Computed values

compound	symmetry	functional	result
double perovskite Ca2InOsO6	-	r2SCAN meta-GGA	theoretical density 6.53 g/cm3; cohesive energy (E_coh) 5.42 eV atom⁻¹
Cr2P2O7	C2/m	r²SCAN+rVV10	net magnetic moment μ 0.00 Bohr magnetons per atom